formula & space group & system & method & remark & result \\
\hline
a bilayer of MoSiGeN4 (N-Si-N-Mo-N-Ge-N from the bottom) on WSi2N4 sliding from AbBcBbA BaAcAaB to AbBcBbA CbBaBbC stacking & - & sites lettered from the bottom, anions in capitals, strained to a common lattice & rev-vdW-DF2 & not checked against measurements; this method probably binds layers somewhat too strongly & interlayer binding energy (in AbBcBbA BaAcAaB stacking) 26.05 meV/Å²; sliding barrier (out of AbBcBbA BaAcAaB stacking) 43.53 meV per unit cell; sliding barrier per area (out of AbBcBbA BaAcAaB stacking) 5.852 meV/Å²; sliding barrier (out of AbBcBbA CbBaBbC stacking) 0.48 meV per unit cell \\
P63mc ZnO containing 1.2×10²¹ cm⁻³ of Ge_Zn substitutional defects (2.78% of Zn sites) & - & regular array of uncharged dopant atoms, r2SCAN-optimized cell of the undoped host, site point group 3m, spin-orbit effects omitted & TASK on r2SCAN geometries & the same calculation in HSE06 missed its lab check; another form is close in energy, and other methods may prefer it & electron optical effective mass 0.548 m0; unscreened plasma frequency 2.43 eV \\
corundum (Al$_2$O$_3$) & - & (V$_{\mathrm{O}}$ + La$_{\mathrm{Al}}$) complex, most stable geometry for each charge state & hybrid DFT (HSE06) & not checked against measurements & change in defect formation energy at -1.5% volumetric strain under hydrostatic deformation, charge state 0 345 meV; change in defect formation energy at +1.5% volumetric strain under hydrostatic deformation, charge state 0 -343 meV; formation energy at -2% (001) biaxial strain relative to the unstrained crystal, q = 0 982 meV; formation energy at +2% (001) biaxial strain relative to the unstrained crystal, q = 0 -967 meV; ΔE$_{form}$ (-1% strain, uniaxial stress ∥ [100], q = 0, most stable orientation) 165 meV; ΔE$_{form}$ (+1% strain, uniaxial stress ∥ [100], q = 0, most stable orientation) -176 meV \\
the gas-phase dissociation Zr(NCO)(NMe2)3 → Zr(NCO)(NMe2)2 + NMe2 & - & - & r2SCAN-D4//ωB97X-D3(BJ) & not checked against measurements & ΔE$_{diss}$(0 K) 3.62 eV \\
gaseous CaCl2 & - & name: calcium dichloride & binary-encounter-Bethe (BEB) theory on G0W0 levels//ωB97X-D3(BJ) & this method missed its lab check & peak electron-impact TICS 10.8 Å² \\
rearranged amorphous SiO$_2$ surface with free OH at an adsorbed HCl coverage of 1.4 nm⁻² & - & in-plane supercell area: 1.45 nm2 & HSE06//r2SCAN+rVV10 & a rebuilt layer, which a real surface needn't reach; one patch of a glass that a learned potential made & VBM of the upper half of the slab vs. vacuum -9.16 eV; LUMO level of the upper half of the slab relative to vacuum -1.65 eV \\
zinc-blende Al$_{0.75}$Sc$_{0.25}$N co-doped with 8.33% Si on the cation sublattice and 8.33% C on the anion sublattice & - & zero pressure, one Al$_{32}$Sc$_{12}$Si$_4$C$_4$N$_{44}$ SQS & DFT-PBEsol & not checked against measurements & a-axis length 4.493 angstrom \\
zinc-blende AlAs & #216 & (H$_{\mathrm{i}}$ + V$_{\mathrm{As}}$) complex, charge state 0 & DFT (r2SCAN) & such values missed their lab check; one k-point can split like atoms by about 0.3 eV & average change in arsenic 3d binding energy from its perfect-crystal value for 4 atoms 3.6 Å from the defect center (initial-state approximation) 0.05 eV; initial-state As 3d core-level binding energy shift relative to the pristine crystal, averaged over 2 atoms at 3.8 Å from the defect center (lower value of 2 inequivalent site types at that distance) 0.08 eV; initial-state As 3d core-level binding energy shift relative to the pristine crystal for an atom 3.8 Å from the defect center (higher value of 2 inequivalent site types at that distance) 0.19 eV; As 3d E$_B$(defective) − E$_B$(pristine) in the initial-state picture for an atom 3.9 Å from the defect centre 0.19 eV; average change in arsenic 3d binding energy from its perfect-crystal value for 3 atoms 4.5 Å from the defect center (initial-state approximation) -0.11 eV \\